Simulation summary

With GGA-PBEsol, we obtain for orthorhombic Nb$_{2}$MnIr$_{3}$ (space group Cmmm) (120° spin spiral) a total magnetic moment per atom of 0.00 μB per atom.
Calculations on rhombohedral Sc$_{2}$C$_{3}$N$_{6}$ (space group R$\bar{3}$c) (at 2.5 GPa) with HSE yield a calculated smallest direct gap of 4.770 eV.
With HSE, we obtain for Pt5Al3 (space group Cmmm) a calculated band gap of 0.00 eV.
Calculations on tetragonal Ba$_{2}$GaO$_{3}$Br (space group P4/nmm) (lattice parameters set to Ba$_{2}$InO$_{3}$Br values) with r²SCAN yield a reciprocal of the direction-averaged inverse hole effective mass of 2.245 m_e.